Simulation summary

* AuAgPd3 [C2/m, no. 12], Au-197 Mossbauer data: r2SCAN meta-GGA quadrupole splitting (Au) -0.30 mm/s, field gradient Vzz (Au) -2.76 ×10²¹ V/m², field gradient's asymmetry (Au) 0.50
* Ag3BiCd2O6 [C2/m], W on Bi's site, in equilibrium with the phases into which the crystal would decompose: r2SCAN with HSE06 band edges (remark: further charges may be stable) formation energy with Fermi level at valence band top (charge +1) -0.01 eV
* Al4Au4La [P42/nmc, no. 137]: r2SCAN meta-GGA quadrupole coupling size (Au) 197 MHz, highest NQR line (Au) 102 MHz
* PaAuBa2Te5 [Cmc21, no. 36]: r2SCAN+rVV10 field gradient Vzz (Au) 14.1 ×10²¹ V/m², field gradient's asymmetry (Au) 0.59, quadrupole coupling size (Au) 187 MHz, highest NQR line (Au) 98.8 MHz
* Pt8RhV2 [C2/m, no. 12]: r2SCAN meta-GGA field gradient's asymmetry (V) 0.33
* AuPd9Ti2 [P4/mmm, no. 123], Au-197 Mossbauer data: r2SCAN meta-GGA quadrupole splitting (Au) 0.59 mm/s, field gradient Vzz (Au) 5.59 ×10²¹ V/m², field gradient's asymmetry (Au) 0.00
* cubic YPt3(100)/orthorhombic PbCl2(100) interface: r2SCAN+rVV10 with HSE06 band edges (remark: this method failed a lab check: a barrier's change between two metals on one substrate) electron barrier 0.69 eV
* Ir12Cr3V [P4/mmm, no. 123]: r2SCAN + spin-orbit coupling orbital moments (spins along c, V) -0.019 μB, orbital moments (spins along [110], V) -0.019 μB
* Cr2SrAs2 [I4/mmm, no. 139]: r2SCAN + spin-orbit coupling orbital moments (spins along c, Cr) -0.008 μB, orbital moments (spins along a, Cr) -0.012 μB
* TiVO4 [Pmn21]: r2SCAN+U rms displacement along one axis at 298 K (Ti) 0.064 Å, rms displacement along one axis at 298 K (V) 0.061 Å, rms displacement along one axis at 298 K (O) 0.080 Å
* BaLa5Bi6 [C2/m]: r2SCAN+rVV10 states at Fermi level with spin-orbit coupling 0.32 per eV per atom
* trigonal IrGe4(0001)/trigonal Hf2N2S(0001): r2SCAN+rVV10 interface dipole 0.36 eV